Computed values

freestanding GaN thin film with (110) surfaces and 10 cation layers derived from the Fm-3m rocksalt structure, no adsorbates | r2SCAN+rVV10 (remark: not checked against measurements; it may have no barrier to the lower form; only metastable) | E_rel with respect to the lowest minimum located for this film 185 meV per cation